Calculated properties

SiGe (F-43m) with Sb on 6.25% of the Ge sites (1.5×10²¹ cm⁻³), ordered alloy, periodic array of neutral dopants, at the undoped r2SCAN lattice, no spin-orbit coupling by LAK on r2SCAN geometries (remark: the same calculation in HSE06 missed its lab check) => m*_e,opt of the undoped host in the RBA at matched carrier density 0.406 m₀, unscreened plasmon energy of the undoped host at matched electron density in the rigid-band approximation (RBA) 2.23 eV
Ta-doped 2H-MoSe2 (P63/mmc) with 3.12% of Mo sites substituted (5.0×10²⁰ cm⁻³), layered bulk crystal, periodic neutral dopants, pristine r2SCAN+rVV10 cell, no SOC by r2SCAN on r2SCAN+rVV10 geometries (remark: the same calculation in HSE06 missed its lab check) => optical effective mass m*_opt (undoped host, rigid bands, same hole concentration) 0.997 m₀, bare plasma frequency ω_p of the pristine host under rigid-band p-type doping to the same carrier density 0.835 eV
heavily antimony-doped 4H-SiC (P6_3mc) with 0.781% silicon-site substitution (3.8×10²⁰ cm⁻³), neutral dopant in a periodic supercell, hexagonal site with 4 C neighbors, undoped r2SCAN lattice parameters, 3m site symmetry, without SOC by TASK on r2SCAN geometries (remark: the same calculation in HSE06 missed its lab check; another form is close in energy, and other methods may prefer it) => m*_e,opt of the undoped host in the RBA at matched carrier density 0.391 m₀, unscreened plasmon energy of the undoped host at matched electron density in the rigid-band approximation (RBA) 1.15 eV
P-substituted 3C-SiC (F-43m, 1.56% of the C sublattice, dopant concentration 7.6×10²⁰ cm⁻³), periodic charge-neutral doping, pristine r2SCAN lattice constants, SOC not included by DFT (r2SCAN) (remark: the same calculation in HSE06 missed its lab check) => m*_e,opt of the undoped host in the RBA at matched carrier density 0.343 m₀, unscreened plasmon energy of the undoped host at matched electron density in the rigid-band approximation (RBA) 1.74 eV
bulk SiGe (F-43m) in which 1.56% of the germanium sites are occupied by thallium (impurity density 3.7×10²⁰ cm⁻³), chemically ordered alloy, periodic neutral impurities, r2SCAN lattice of the undoped host, spin-orbit coupling neglected by DFT (r2SCAN) (remark: the same calculation in HSE06 missed its lab check) => optical effective mass m*_opt (undoped host, rigid bands, same hole concentration) 0.298 m₀, bare plasma frequency ω_p of the pristine host under rigid-band p-type doping to the same carrier density 1.30 eV
B-substituted 3C-SiC (F-43m, 0.926% of the Si sublattice, dopant concentration 4.5×10²⁰ cm⁻³), periodic charge-neutral doping, pristine r2SCAN lattice constants, SOC not included by TASK on r2SCAN geometries (remark: the same calculation in HSE06 missed its lab check) => optical effective mass m*_opt (undoped host, rigid bands, same hole concentration) 0.649 m₀, bare plasma frequency ω_p of the pristine host under rigid-band p-type doping to the same carrier density 0.976 eV
Si3Ge (P-4m2) doped with bismuth to 2.5×10²⁰ cm⁻³ (0.694% of the silicon sites), ordered alloy, periodic array of neutral dopants, site beside 2 Si and 2 Ge, at the undoped r2SCAN lattice, site symmetry mm2, no spin-orbit coupling by TASK on r2SCAN geometries (remark: the same calculation in HSE06 missed its lab check; another form is close in energy, and other methods may prefer it) => m*_e,opt of the undoped host in the RBA at matched carrier density 0.448 m₀, unscreened plasmon energy of the undoped host at matched electron density in the rigid-band approximation (RBA) 0.880 eV
2H-WSe2:P (P63/mmc, 6.25% Se-site substitution, [P] = 2.0×10²¹ cm⁻³), layered bulk crystal, periodic neutral dopants, pristine r2SCAN+rVV10 cell, no SOC by LAK on r2SCAN+rVV10 geometries (remark: the same calculation in HSE06 missed its lab check; the sampled k-points may miss some valleys) => hole optical effective mass (undoped host, same hole concentration, jellium background) 0.886 m₀, unscreened ħω_p (undoped host, same hole concentration in jellium) 1.77 eV